Calculated properties

- BeTe in F-43m, +1.6% biaxial strain in the (111) plane, other dimensions held: CHGNet 0.3.0+D3(BJ) (machine-learned potential) ΔE vs. the undeformed cell 7.469 meV per atom, mean in-plane stress σ∥ (positive = tensile) 2.765 GPa
- TiWCo9Cu in R3m: GGA-PBEsol electronic density of states near the Fermi level (within about 0.4 eV) 1.095 states/eV per atom, degree of spin polarisation around EF -45.88 %, highest spin magnetic moment among all atomic sites 1.350 Bohr magnetons